When trigonal GaAlAsSb (space group P3m1, No. 156) is calculated with PBEsol (remark: without LO-TO splitting), the highest Γ-point phonon frequency is 323 cm⁻¹.
When anti-CdI2-type Ta$_2$C (11$\bar{2}$0) (7.7 Å thick) is calculated with PET-OMat-S (machine-learned potential), the surface energy is 3.29 J/m2.